Simulation summary

- Al2InN5Sc2 [C2/m], +2% equibiaxial strain in (001): r2SCAN meta-GGA energy relative to the unstrained structure 10.47 meV atom⁻¹, half-trace of the in-plane stress tensor (compression negative) 7.657 GPa